Calculated properties

compound, case, method, remark, core-level In 3d binding-energy shift (relative to its element's mean in the defect-free film) [eV]
non-crystalline InGaZnO₄, "In atom (with a share of the trapped electrons; neighbours O at 2.19 and 2.36 Å; nearest metal Zn at 3.13 Å; 3.46 Å from the defect) at interstitial H (charge -1; as a hydroxyl; nearest metals Zn at 2.4 Å, Ga at 2.7 Å, In at 2.8 Å, In at 2.9 Å and Zn at 3.3 Å)", LAK ΔSCF on r2SCAN geometries, "not checked against measurements; a learned potential made the glass; metals trap two of the electrons, and in HSE06 such forms are almost never as stable as charge +1; includes a lasting rearrangement of the glass; without the cell's charged background, about 0.2 eV higher per unit of positive charge", -0.23